LDA run on MnAl (Pm-3m, #221), uniaxial [111] strain of +0.75% finished: total magnetic moment per atom = 0.9 μB/atom
PBEsol run on BaVS3 (Pm-3m, #221) (remark: doubtful) finished: maximum spin magnetic moment on a single atom = 0.298 μB
r2SCAN run on Sc4AuAg2In (R-3m, #166) finished: C33 = 170.1 GPa, C44 = 30.46 GPa, VRH Poisson's ratio = 0.330, polycrystalline longitudinal sound velocity = 4.375 km s⁻¹, transverse sound velocity vt of the polycrystalline aggregate = 2.201 km s⁻¹, Debye temperature derived from elastic moduli = 269.1 K
r2SCAN run on MgIn2SiSn2 (Ibam, #72) finished: average DOS within approximately ±0.4 eV of the Fermi level = 0.344 states/eV per atom
r2SCAN run on Ti3WAlCo (Amm2) finished: total magnetic moment per atom = 0.1 μB/atom
HSE06 run on Na8AgAuBr6 (Immm, #71) finished: cell volume per atom = 28 Å^3/atom
r2SCAN run on NbZrN2 (P-6m2, #187) (remark: doubtful) finished: mean carrier speed at the Fermi energy = 4.243 10⁵ m/s
PBEsol run on TiMoCN (R3m, #160), pressure: 6 GPa finished: average DOS within approximately ±0.2 eV of the Fermi level = 0.378 states/eV per atom, mean carrier speed at the Fermi energy = 5.492 10⁵ m/s
r2SCAN run on MoCo3 (P-6m2, #187) (remark: doubtful) finished: atomic orbital magnetic moment (most magnetic element) = 0.102 μB
r2SCAN+D4 run on C20F18 (C2, #5) finished: minimum optical phonon frequency ω_min at the Γ point (imaginary modes negative) = 30.18 cm^-1, one-third of the trace of the high-frequency dielectric tensor = 2.532, isotropically averaged refractive index n(λ → ∞) = 1.591
PBEsol+DMFT run on isoferroplatinum (FePt3), uniaxial [111] strain of +1.6% (remark: not the ground state) finished: maximum long-time d-shell magnetic moment in the paramagnetic phase = 2.936 μB, maximum short-time (τ = 0) d-shell moment = 3.071 μB
HSE06 run on PbGe3Te4 (R3m) finished: cell parameter a = 8.574 Å, c-axis length = 11.48 Å, density = 6.378 g cm⁻³, average nearest-neighbor distance = 2.849 Å, minimum first-shell distance around Pb = 3.053 Å, d_max from Pb to its first coordination shell = 3.221 Å